First-principles data

With DD-PBE0 on HSE06 geometries, we obtain for Cl on O's site next to Sc on Zr's site in monoclinic ZrO2 (P21/c) (charge +1, spin 1/2, on the O site with 3 Zr at a mean 2.09 Å, about C1 symmetry, nucleus: O with 2 Zr at 2.18 to 2.26 Å, 1 Sc at 2.30 Å and 1 Cl at 2.40 Å, with the most spin) (remark: this charge is never the stable one) an isotropic hyperfine interaction with the oxygen-17 nucleus of -44.9 MHz, an anisotropic ¹⁷O hyperfine coupling constant b (A∥ = a + 2b) of -118 MHz, a ¹⁷O nuclear quadrupole coupling e²Qq/h of -13.2 MHz and a Voronoi atomic spin population ρ of 0.774 electrons.
With HSE06, we obtain for nickel substituting for aluminum in corundum (aluminum(III) oxide) (charge -2, spin 1/2, about C1 symmetry, nucleus: O with 3 Al at 1.77 to 1.87 Å, 2.37 Å from the atom with the most spin) an isotropic hyperfine interaction with the oxygen-17 nucleus of -0.19 MHz, an anisotropic ¹⁷O hyperfine coupling constant b (A∥ = a + 2b) of -1.28 MHz, a ¹⁷O nuclear quadrupole coupling e²Qq/h of 3.11 MHz, a nuclear quadrupole coupling asymmetry η of 0.56, a Voronoi atomic spin population ρ of 0.001 electrons and a p-orbital spin population in the atom's PAW sphere of 0.002 electrons.
With r2SCAN on HSE06 geometries, we obtain for nitrogen substituting for oxygen adjacent to indium substituting for hafnium in baddeleyite-type hafnium(IV) oxide (charge -1, spin 1/2, on the O site with 3 Hf at a mean 2.08 Å, about C1 symmetry, nucleus: O with 4 Hf at 2.13 to 2.25 Å, 2.94 Å from the atom with the most spin) (remark: this charge is never the stable one; in a test radical the isotropic part was over 25% off the all-electron value) an isotropic hyperfine interaction with the oxygen-17 nucleus of -6.59 MHz and an anisotropic ¹⁷O hyperfine coupling constant b (A∥ = a + 2b) of -2.82 MHz.
Calculations on yttrium substituting for titanium adjacent to aluminum substituting for titanium in anatase titanium(IV) oxide (I4_1/amd) (charge -1, spin 1/2, about Cs symmetry, nucleus: O with 1 Al at 1.89 Å and 2 Ti at 1.89 to 1.99 Å, 2.64 Å from the atom with the most spin, mean of 2 alike) with r2SCAN on HSE06 geometries (remark: this charge is never the stable one; in a test radical the isotropic part was over 25% off the all-electron value) yield an isotropic hyperfine interaction with the oxygen-17 nucleus of -11.5 MHz and an anisotropic ¹⁷O hyperfine coupling constant b (A∥ = a + 2b) of -7.49 MHz.
Calculations on fluorine substituting for oxygen adjacent to fluorine substituting for oxygen in alpha-quartz germanium(IV) oxide (charge +1, spin 1/2, about C1 symmetry, nucleus: O with 2 Ge at 1.74 to 1.76 Å, 3.07 Å from the atom with the most spin) with DD-PBE0 on HSE06 geometries (remark: this charge is never the stable one) yield an isotropic hyperfine interaction with the oxygen-17 nucleus of -16.2 MHz, an anisotropic ¹⁷O hyperfine coupling constant b (A∥ = a + 2b) of -2.89 MHz, a ¹⁷O nuclear quadrupole coupling e²Qq/h of -7.48 MHz and a Voronoi atomic spin population ρ of 0.027 electrons.
Calculations on yttrium substituting for hafnium adjacent to lanthanum substituting for zirconium in ordered Hf0.5Zr0.5O2 (Pc) (polar orthorhombic phase, Hf and Zr in alternate (001) planes, charge -1, spin 1/2, about C1 symmetry, nucleus: O with 1 Hf at 2.06 Å, 1 O at 2.08 Å, 1 Zr at 2.13 Å and 1 La at 2.33 Å, with the most spin) with r2SCAN on HSE06 geometries (remark: this charge is never the stable one; in a test radical the isotropic part was over 25% off the all-electron value) yield an isotropic hyperfine interaction with the oxygen-17 nucleus of -79.7 MHz and an anisotropic ¹⁷O hyperfine coupling constant b (A∥ = a + 2b) of -81.1 MHz.
With DD-PBE0 on HSE06 geometries, we obtain for chlorine substituting for oxygen in cubic yttrium sesquioxide (Ia-3) (charge -1, spin 1, about C1 symmetry, nucleus: O with 4 Y at 2.23 to 2.28 Å, 6.76 Å from the atom with the most spin) an isotropic hyperfine interaction with the oxygen-17 nucleus of -8.41 MHz, an anisotropic ¹⁷O hyperfine coupling constant b (A∥ = a + 2b) of -1.90 MHz, a ¹⁷O nuclear quadrupole coupling e²Qq/h of -0.81 MHz and a Voronoi atomic spin population ρ of 0.069 electrons.
With r2SCAN on HSE06 geometries, we obtain for zinc substituting for gallium adjacent to iron substituting for gallium in beta-gallium sesquioxide (C2/m) (charge -1, spin 5/2, on the Ga site with 4 O at a mean 1.84 Å and the Ga site with 6 O at a mean 2.00 Å, about C1 symmetry, nucleus: O with 2 Ga at 1.84 to 1.94 Å and 1 Fe at 1.97 Å, 1.97 Å from the atom with the most spin) (remark: in a test radical the isotropic part was over 25% off the all-electron value) an isotropic hyperfine interaction with the oxygen-17 nucleus of -15.2 MHz and an anisotropic ¹⁷O hyperfine coupling constant b (A∥ = a + 2b) of -2.51 MHz.
Calculations on titanium substituting for magnesium adjacent to sodium substituting for magnesium in rocksalt magnesium monoxide (charge 0, spin 1/2, about Cs symmetry, nucleus: O with 1 Ti at 2.10 Å and 5 Mg at 2.12 to 2.13 Å, 2.1 Å from the atom with the most spin, mean of 2 alike) with PBEsol on HSE06 geometries yield an isotropic hyperfine interaction with the oxygen-17 nucleus of 2.09 MHz, an anisotropic ¹⁷O hyperfine coupling constant b (A∥ = a + 2b) of -4.30 MHz, a ¹⁷O nuclear quadrupole coupling e²Qq/h of 0.86 MHz and a Voronoi atomic spin population ρ of 0.032 electrons.
Calculations on F on O's site next to interstitial H in HfSiO4 (I41/amd) (charge +1, spin 1/2, about C1 symmetry, nucleus: O with 1 Si at 1.61 Å and 2 Hf at 2.15 to 2.25 Å, 2.06 Å from the atom with the most spin) with HSE06 (remark: this charge is never the stable one) yield an isotropic hyperfine interaction with the oxygen-17 nucleus of -46.7 MHz, an anisotropic ¹⁷O hyperfine coupling constant b (A∥ = a + 2b) of -15.2 MHz, a ¹⁷O nuclear quadrupole coupling e²Qq/h of -3.00 MHz, a nuclear quadrupole coupling asymmetry η of 0.75, a Voronoi atomic spin population ρ of 0.084 electrons and a net s-electron spin within the atom's projector augmented-wave sphere of 0.006 electrons.
With DD-PBE0 on HSE06 geometries, we obtain for technetium substituting for silicon in alpha-quartz silicon(IV) oxide (P3_221) (charge +1, spin 1, about C2 symmetry, nucleus: O with 2 Si at 1.60 to 1.62 Å, 3.53 Å from the atom with the most spin, mean of 2 alike) an isotropic hyperfine interaction with the oxygen-17 nucleus of -0.41 MHz, an anisotropic ¹⁷O hyperfine coupling constant b (A∥ = a + 2b) of -0.30 MHz, a ¹⁷O nuclear quadrupole coupling e²Qq/h of -5.37 MHz and a Voronoi atomic spin population ρ of 0.001 electrons.
With PBEsol on HSE06 geometries, we obtain for Co on Sn's site in rutile SnO2 (P42/mnm) (charge -1, spin 2, about D2h symmetry, nucleus: O with 3 Sn at 2.06 to 2.07 Å, 4.65 Å from the atom with the most spin, mean of 2 alike) an isotropic hyperfine interaction with the oxygen-17 nucleus of -2.96 MHz, an anisotropic ¹⁷O hyperfine coupling constant b (A∥ = a + 2b) of -0.43 MHz, a ¹⁷O nuclear quadrupole coupling e²Qq/h of 6.47 MHz and a Voronoi atomic spin population ρ of 0.012 electrons.
With DD-PBE0 on HSE06 geometries, we obtain for N on O's site next to Zr on La's site in hexagonal La2O3 (P-3m1) (charge +1, spin 1/2, on the O site with 6 La at a mean 2.73 Å, about C1 symmetry, nucleus: O with 4 La at 2.36 to 2.50 Å, 4.87 Å from the atom with the most spin) (remark: this charge is never the stable one) an isotropic hyperfine interaction with the oxygen-17 nucleus of -4.75 MHz, an anisotropic ¹⁷O hyperfine coupling constant b (A∥ = a + 2b) of -2.13 MHz, a ¹⁷O nuclear quadrupole coupling e²Qq/h of -0.73 MHz and a Voronoi atomic spin population ρ of 0.012 electrons.
With r2SCAN on HSE06 geometries, we obtain for sulfur substituting for oxygen adjacent to nitrogen substituting for oxygen in zincite (zinc monoxide) (charge +2, spin 1/2, about C1 symmetry, nucleus: O with 4 Zn at 1.96 to 1.99 Å, 3.05 Å from the atom with the most spin) (remark: in a test radical the isotropic part was over 25% off the all-electron value) an isotropic hyperfine interaction with the oxygen-17 nucleus of -8.62 MHz and an anisotropic ¹⁷O hyperfine coupling constant b (A∥ = a + 2b) of -5.29 MHz.
With HSE06, we obtain for zinc substituting for indium adjacent to zinc substituting for indium in bixbyite diindium trioxide (charge -1, spin 1/2, on the In site with 6 O at a mean 2.18 Å and the In site with 6 O at a mean 2.19 Å, about C1 symmetry, nucleus: O with 3 In at 2.15 to 2.21 Å and 1 Zn at 2.25 Å, 2.53 Å from the atom with the most spin) (remark: this charge is never the stable one) an isotropic hyperfine interaction with the oxygen-17 nucleus of -32.2 MHz, an anisotropic ¹⁷O hyperfine coupling constant b (A∥ = a + 2b) of -30.4 MHz, a ¹⁷O nuclear quadrupole coupling e²Qq/h of -3.04 MHz, a nuclear quadrupole coupling asymmetry η of 0.66, a Voronoi atomic spin population ρ of 0.182 electrons and a net s-electron spin within the atom's projector augmented-wave sphere of 0.005 electrons.